Simulation summary

crystal, system, functional, remark, C 1s XPS binding energy referred to the vacuum level of the surface before adsorption and calibrated to a single measured peak [eV]
(101) face of alpha-cristobalite SiO2 with 2.4 O-bound trimethylsilyl groups and 2.4 OH groups per square nanometre, "surface C atom (bonded to 3 H, and to N of the adsorbate; 5.4 Å above the adsorbate-free surface's top heavy atom) beside reacted Sn(NMe2)4 (split into C4H12N2Sn (with no bond to the surface), C2H6N (on Si) and C3H9N (with CH3 from the slab, with no bond to the surface)), adsorbed at a surface density of 0.61 × 10¹⁴ per cm²", HSE06 ΔSCF on r2SCAN+rVV10 geometries, "its lab check passed, but had no case like this; one of several forms of this termination; other products may be lower", 290.81